crystal  space group  case  functional  remark  result
Ag₅Cu₂Al₅  P3m1  Pb substitutional on Ag (PbAg) (next to 6 Ag and 6 Al), with 6.67% lead  PBE  -  average DOS within approximately ±0.4 eV of the Fermi level 0.311 states/eV per atom
Pb₅S₄Se  R-3m  (11-20) face, 6.4 Å thin film  PET-MAD-S 1.6 (machine-learned potential)  -  surface formation energy 0.61 J m-2
Pb2CGe  R3m  (11-20) surface, 4.1 Å film  PBEsol  -  valence band maximum below the vacuum level 4.45 eV
SnGeSSe  Pm  sheet, 2 layers  GLLB-SC  doubtful  me* 0.58 m_0